First-principles data

We ran r²SCAN on an O atom (bonded to 2 In and 2 Zn; 3.47 Å from the defect) at interstitial H (charge +1; as a hydroxyl; nearest metals Zn at 2.4 Å, Zn at 2.5 Å, Zn at 2.6 Å, Ga at 2.9 Å and Zn at 3.2 Å) in In-Ga-Zn oxide (amorphous, 2:1:3 metal atomic ratio) (remark: such values missed their lab check; a learned potential made the glass; includes a lasting rearrangement of the glass; the sign means little, as η is near 1) and found that its quadrupole coupling C_Q of ¹⁷O is -2.29 MHz and its field-gradient asymmetry η is 0.94.
When a Ru atom (bonded to 10 C) of intact adsorbed Ru(EtCp)2 on bare Cu2O(111) (coverage 0.81 per nm²) is calculated with PBEsol ΔSCF on r²SCAN+rVV10 geometries (remark: its lab check passed, but had no case like this; another termination may be more stable; the surface is metastable, as it has a lower form; its calibration, in a metal, may not carry over; less sure, as electrons probably drifted into a level that the hole pulls down; less sure for a transition metal in a compound), the core-level Ru 3d5/2 binding energy (from the vacuum level of the adsorbate-free surface, calibrated to one measured line) is 285.47 eV.